{"compound": "ZrSi2C3", "space_group": "Imm2, no. 44", "method": "DFT-r2SCAN", "lowest optical phonon at the zone centre (negative if imaginary) [cm⁻¹]": 177.1}
{"compound": "hexagonal CoMnGe", "method": "PET-OMat-S (machine-learned potential)", "lowest optical phonon at the zone centre (negative if imaginary) [cm⁻¹]": 109.0}